tetragonal LaCuAu₂ (space group #139) was studied in PBEsol, where its ΔEf equals -0.4 eV per atom.
Within r²SCAN, monoclinic CuAgPb₂N₂O₂ (space group #6) is found to have a ΔEf of 0.1 eV per atom.
Within PET-OMat-S (machine-learned potential), orthorhombic Eu₂Fe₄AsP₃ (space group #38) is found to have a ΔEf of -0.8 eV per atom.
orthorhombic Y₂Co₂Cu (space group #71) was studied in PBEsol, where its ΔEf equals -0.2 eV per atom.